DFT results

| compound | symmetry | system | theory | remark | result | measured |
|---|---|---|---|---|---|---|
| SrZrO2Te | P4mm | - | PBEsol | - | compression modulus 88 GPa | - |
| Cd2ZnSe2Te | P3m1 | - | PBEsol | - | compression modulus 52 GPa | - |
| hexagonal Al2AuAgO4 | P-6m2, #187 | pressurized to 2.5 GPa | sX-LDA | - | calculated VBM–CBM gap 1.62 eV | - |
| L21 Fe2TiSi | - | - | BEEF-vdW | - | lowest optical-branch frequency at the BZ center (negative for an imaginary mode) 297.9 cm-1 | - |
| Zr4S2Se5Te | P3m1 | - | rVV10 | without LO-TO splitting | highest optical phonon frequency at Γ 294 cm-1 | - |
| cubic MoCr | Fd-3m, #227 | - | PBEsol | - | lowest optical-branch frequency at the BZ center (negative for an imaginary mode) 199.0 cm-1 | - |
| CdTe | - | under biaxial strain of +2% in the (111) plane, other dimensions fixed | CHGNet 0.3.0+D3(BJ) (machine-learned potential) | - | strain energy 5.893 meV atom⁻¹; average in-plane stress (tensile positive) 1.373 GPa | - |
| Ag4AuSn | C2 | -1.2% uniaxial strain along [001] | PBEsol | without LO-TO splitting | highest optical phonon frequency at Γ 167 cm-1 | - |
| hexagonal TiC | P-6m2, #187 | - | HSE06 | - | lowest optical-branch frequency at the BZ center (negative for an imaginary mode) -180.9 cm-1 | - |
| trigonal AlCo2Si2 | P-3m1, #164 | - | PBEsol | - | electron-phonon resistivity at 300 K 8.4 uOhm cm | - |
| tetragonal Co5Fe4 | I4/mmm, #139 | - | EAM (force field) | - | lowest optical-branch frequency at the BZ center (negative for an imaginary mode) 146.2 cm-1 | - |
| orthorhombic Al5Mo3 | Fmm2, #42 | - | SCAN | - | formation energy -0.19 eV per atom | - |
| rhombohedral PtNa2I6 | R-3, #148 | under uniaxial strain of -1.5% in the [11-20] direction | HSEsol | - | calculated minimum direct band gap 2.016 eV | - |
| rhombohedral Zn2Cd3SSe4 | R3m, #160 | - | r2SCAN+rVV10+SOC | - | calculated VBM–CBM gap 1.02 eV | - |
| tetragonal Cu2RhAu | P4/mmm, #123 | - | HISS | doubtful: it relaxed to a cell whose proportions differ from the given one's by over 8% | elastic Debye temperature θD 269.4 K | - |
| cubic AlNiWTi | F-43m, #216 | - | r²SCAN | doubtful | electron-phonon resistivity at 300 K 90.3 uOhm cm | - |
| rhombohedral GaScCO | R-3m, #166 | - | SevenNet-0 (machine-learned potential) | - | C44 61.23 GPa; isotropic Poisson ratio (VRH) 0.284; vL (polycrystal) 7.160 km/s; isotropic aggregate VS 3.931 km/s; elastic Debye temperature θD 567.9 K | - |
| tetragonal Nb2SiP | P4mm, #99 | - | AM05 | - | density of states within about 0.2 eV of the Fermi energy 0.517 states/eV per atom; mean carrier speed at the Fermi energy 4.165 10⁵ m/s | - |
| half-Heusler NaMgP | F-43m | - | r2SCAN0 | - | calculated minimum direct band gap 3.376 eV | - |
| cubic CuPd2In | Fm-3m, #225 | - | HISS+SOC | - | density of states within about 0.2 eV of the Fermi energy 0.304 states/eV per atom; mean carrier speed at the Fermi energy 10.61 10⁵ m/s | - |
| rhombohedral NbTiCN | R-3m, #166 | - | HSE06 | - | calculated VBM–CBM gap 0.00 eV | - |
| MgScGaO4 | Imma | - | PBEsol | - | lowest optical-branch frequency at the BZ center (negative for an imaginary mode) 145.4 cm-1; average electronic part of the relative permittivity 4.062; isotropic average of the lattice thermal conductivity tensor at 300 K 26.02 W/(m K); average lattice thermal conductivity of the isotopically pure crystal at 300 K 26.27 W/(m K); n_avg (long-wavelength limit, mean over directions) 2.016 | - |
| monoclinic WSc2C2 | C2/c, #15 | - | r²SCAN | - | formation energy -0.63 eV per atom | - |
| cubic TiN | Pm-3m, #221 | - | r²SCAN | - | isotropic Poisson ratio (VRH) 0.323; vL (polycrystal) 8.755 km/s; isotropic aggregate VS 4.474 km/s; elastic Debye temperature θD 658.9 K | TiN (Fm-3m): Poisson's ratio = 0.222 (ceramic, hot isostatically pressed at 180 MPa, about 99.3% dense, vibrating discs), longitudinal speed of sound = 9.4 km/s (Brillouin scattering), transverse speed of sound = 5.72 km/s (Brillouin scattering), Debye temperature = 650 K |